Formula  Case  Theory  Remark  ¹¹⁵In quadrupolar coupling constant C_Q [MHz]  Quadrupolar asymmetry parameter η_Q
a-InGaZnO4 (cooling rate 270 K/ps)  In atom (bonded to 5 O; to 4 O without the defect; 2.63 Å from the defect) at interstitial H (charge -1; as a hydroxyl; nearest metals Zn at 2.2 Å, Zn at 2.3 Å, In at 2.5 Å, In at 2.6 Å and In at 2.7 Å)  r²SCAN  such values missed their lab check, which had only other elements; a learned potential made the glass; metals trap two of the electrons, and in HSE06 such forms are almost never as stable as charge +1; includes a lasting rearrangement of the glass  271  0.63